amorphous SiO2 with a free OH surface concentration of 1.4 × 10¹⁴ cm⁻², one impact of a neutral 50 eV Ar atom, impact at θi = 75°, aimed 1.09 Å off O lying 0.7 Å below the top and 0.87 Å off Si lying 1.7 Å below the top, slab held at 0 K by r2SCAN molecular dynamics (remark: the total energy wasn't well conserved; one trajectory, not a mean; a learned potential made the glass) => greatest recoil energy of any of the slab's O atoms 4.05 eV, greatest recoil energy of any of the slab's Si atoms 8.13 eV, greatest recoil energy of any of the slab's H atoms 0.27 eV